Computed values

PET-MAD-S 1.6 (machine-learned potential) gives Al8PAs4Sb3 (R3m) a lowest optical phonon at the zone centre (negative if imaginary) of 32.25 cm⁻¹.

SevenNet-l3i5 (machine-learned potential) predicts that Au4Ga4TeSe7 (Pm, No. 6) has a lowest optical phonon at the zone centre (negative if imaginary) of 29.92 cm⁻¹.

MACE-MPA-0 (machine-learned potential) predicts that Mn2Pd5Cu (I4/mmm) has a lowest optical phonon at the zone centre (negative if imaginary) of 61.71 cm⁻¹.

PET-OMat-S (machine-learned potential) predicts that intermetallic Mg3CdHf4Pd6 (Pm, No. 6) has a lowest optical phonon at the zone centre (negative if imaginary) of 56.96 cm⁻¹.

rVV10 predicts that C4H11NO2 (P2_1/c, No. 14) (pressurized to 3 GPa) has a lowest optical phonon at the zone centre (negative if imaginary) of 71.10 cm⁻¹.

GGA-PBEsol gives strontium nickel zinc germanide (Sr2Ni3ZnGe4) (P-4m2, No. 115) a lowest optical phonon at the zone centre (negative if imaginary) of 64.98 cm⁻¹.

GGA-PBEsol gives intermetallic Cr3Cu (Cmmm, No. 65) a lowest optical phonon at the zone centre (negative if imaginary) of 68.41 cm⁻¹.

SevenNet-0 (machine-learned potential) predicts that intermetallic Sc4AgNi2Zn (R-3m, No. 166) has a lowest optical phonon at the zone centre (negative if imaginary) of 41.01 cm⁻¹.

HSE12s predicts that intermetallic GaCu2Ag (P4/mmm, No. 123) has a lowest optical phonon at the zone centre (negative if imaginary) of 70.01 cm⁻¹.

AM05 predicts that CsS3Cl (R3m, No. 160) has a lowest optical phonon at the zone centre (negative if imaginary) of -114.4 cm⁻¹.

SevenNet-0 (machine-learned potential) gives iron indium silicide (FeInSi2) (Cmcm, No. 63) (remark: doubtful: it relaxed to a cell whose proportions differ from the given one's by over 8%) a lowest optical phonon at the zone centre (negative if imaginary) of 42.35 cm⁻¹.

GGA-PBEsol gives La2YBiO4Te2 (Amm2, No. 38) a lowest optical phonon at the zone centre (negative if imaginary) of 64.60 cm⁻¹.

PET-MAD-S 1.6 (machine-learned potential) gives Pd2AuSn (Pmmm) a lowest optical phonon at the zone centre (negative if imaginary) of 43.37 cm⁻¹.

SevenNet-0 (machine-learned potential) gives indium ruthenium oxide (InRuO3) (Pnma, No. 62) a lowest optical phonon at the zone centre (negative if imaginary) of 58.93 cm⁻¹.

r²SCAN gives gallium vanadium sulfide (GaVS4) (Pnc2, No. 30) a lowest optical phonon at the zone centre (negative if imaginary) of -79.74 cm⁻¹.

GGA-PBEsol predicts that intermetallic LiHfRhSn (F-43m, No. 216) has a lowest optical phonon at the zone centre (negative if imaginary) of 156.0 cm⁻¹, a mean electronic relative permittivity of 17.12, a long-wavelength refractive index (mean over directions) of 4.137 and a birefringence (extraordinary less ordinary index) of 0.000.